Compound  Symmetry  Case  Theory  Remark  Result  experiment
AuRa2O3  Immm, No. 71  (010) slab, 8.9-Å-thick slab  PET-MAD-S 1.6 (machine-learned potential)  -  surface energy per unit area 0.5 J m-2  -
AuSc5Mg4  P4/mmm, No. 123  neutral scandium vacancy defect (VSc) (site 1 of 3), 40-atom supercell  SOGGA  -  DOS within ~0.4 eV of EF 1.091 states/eV per atom  -
WNbS3Te  Pm, No. 6  neutral sulfur vacancy defect (VS) (site 2 of 3), 36-atom simulation cell, with respect to the elemental phases  HSE06+D3(BJ)  doubtful: it includes the strain energy of another functional's geometry  energy of formation 3.7 eV  -
Hf2BaO5  C2/m, No. 12  lead substitutional on barium (PbBa) (12-fold site), 1 in every 6 substituted  DFT (PBEsol)  -  energy of substitution 4.3 eV  -
HfIn2SiO7  Cm, No. 8  -  DFT (PBEsol)  -  formation enthalpy -2.5 eV per atom  -
La3Sb2S  P-3m1, No. 164  (10-10) slab, 7.7-Å-thick slab  PET-OMat-S (machine-learned potential)  -  surface energy per unit area 1.0 J m-2  -
In3FeSc3Ge2  P-62m, No. 189  (10-10) slab, 12.2-Å-thick slab  DFT (PBEsol)  -  DOS within ~0.2 eV of EF 0.720 states/eV per atom  -
PdCu5Zn6  C2/m  Au substituting for Zn (next to 6 Cu, 2 Pd and 4 Zn), 1 in 18  DFT-LDA  doubtful: it includes the strain energy of another functional's geometry  energy of substitution 0.2 eV  -
InSc2YN4  Pmmm, No. 47  -  r2SCAN meta-GGA  -  calculated largest energy gap near the Fermi level 1.075 eV; calculated E_gap (HOMO-LUMO) 1.075 eV  -
PtSbTe  P213, No. 198  (001) slab, 13.1-Å-thick slab  DFT (PBEsol)  -  surface energy per unit area 0.5 J m-2  -
PtFe8  I4/mmm, No. 139  -  PET-OMat-S (machine-learned potential)  -  volume per atom 12 Å³/atom  -
HfCaGeO5  C2/c, No. 15  chlorine substitutional on oxygen (ClO) (site 1 of 3), 1 in every 20 substituted  BEEF-vdW  doubtful: it includes the strain energy of another functional's geometry  energy of substitution 4.1 eV  -
NiCo2Ta  R-3m, No. 166  (0001) slab, 6.2-Å-thick slab  r2SCAN meta-GGA  -  net spin moment 0.3 Bohr magnetons per atom  -
Ba2ZrTaO6  Fm-3m  -  DFT-LDA  -  DOS within ~0.4 eV of EF 0.186 states/eV per atom; Hill shear modulus 98.48 GPa; E_Hill 252.0 GPa; maximum phonon frequency at Γ (simulation cell) 789.7 cm-1; mixing energy relative to BaTaO3 and BaZrO3 in the Pm-3m structure -7.075 meV per atom; VRH Poisson's ratio 0.280  -
AlNiCoFe  F-43m, No. 216  neutral aluminum on the nickel site (AlNi), 32-atom simulation cell, with respect to the elemental phases  HSE06 hybrid DFT  doubtful: it includes the strain energy of another functional's geometry  energy of formation 1.6 eV  -
CdPb2SeTe2  Imm2, No. 44  (010) slab, 9.3-Å-thick slab  MS-PBEl  -  electron affinity χ 3.9 eV  -
Cr4AlTe8  F-43m  -  MACE-MPA-0 (machine-learned potential)  -  B0 35 GPa  -
Sn3InAu4Sr2  C222, No. 21  -  r²SCAN+SOC  -  DOS within ~0.4 eV of EF 0.386 states/eV per atom  -
Ni8Nb  I4/mmm, No. 139  -  DFT (PBEsol)  -  lowest ω_opt(Γ) (< 0 if imaginary) 167.1 cm-1  -
CuAgGeSe3  Cc, No. 9  (010) slab, 18.1-Å-thick slab  r²SCAN+D3(BJ)  -  ionization potential 5.2 eV  -
In2Rh3S2  R-3m, No. 166  -  MS2  -  formation enthalpy -0.5 eV per atom  -
In3Te4  R-3m  Zn substituting for In (site 1 of 2), 1 in 12  HSE03  doubtful  DOS within ~0.4 eV of EF 0.189 states/eV per atom  -
Sc3Ga  P63/mmc  (10-10) surface, 10.7 Å film  r2SCAN meta-GGA  -  average distance from each atom to its closest neighbor 2.981 Å; slab thickness between the outermost nuclei 8.840 Å; minimum interatomic distance 2.966 Å  -
WO3  R-3c, No. 167  -  r2SCAN meta-GGA  doubtful: two programs disagree under PBEsol  c 13.19 Å; ρ_calc 7.326 g/cm^3; average distance from each atom to its closest neighbor 1.906 Å  WO3 (P21/c): density 7.27 g/cm³
ordered AlP0.4As0.6  C2, No. 5  (100) slab, 4.4-Å-thick slab  r²SCAN+D4  -  electron affinity χ 4.7 eV  -
InZnScMg  F-43m, No. 216  -  PET-OMat-S (machine-learned potential)  -  Hill shear modulus 20.85 GPa; E_Hill 55.65 GPa; single-crystal elastic constant C11 67.11 GPa; single-crystal elastic constant C12 50.47 GPa; single-crystal elastic constant C44 37.88 GPa; VRH Poisson's ratio 0.334  -
FeSc2C2  C2/m, No. 12  (010) slab, 9.2-Å-thick slab  r2SCAN meta-GGA  -  net spin moment 0.5 Bohr magnetons per atom  -
PbCdO3  R-3, No. 148  -  HSE06 hybrid DFT  -  calculated band gap 1.3 eV  -
Ni5Mn2Cr  I4/mmm, No. 139  -  DFT-LDA  doubtful  DOS within ~0.4 eV of EF 1.130 states/eV per atom; degree of spin polarisation around EF 10.82 %; maximum spin magnetic moment on a single atom 2.567 μ_B  -
Ga3In5Se5S3  P3m1, No. 156  -  HSE06+D3(BJ)  -  calculated largest energy gap near the Fermi level 1.340 eV; calculated E_gap (HOMO-LUMO) 1.340 eV  -
AgCoHf4  P4/mmm, No. 123  (110) slab, 8.9-Å-thick slab  DFT (PBEsol)  -  average distance from each atom to its closest neighbor 2.703 Å; slab thickness between the outermost nuclei 6.595 Å; minimum interatomic distance 2.517 Å  -
TaHfB4  P6/mmm, No. 191  (11-20) slab, 7.8-Å-thick slab  rMS-RPBEl  -  electron work function 4.7 eV  -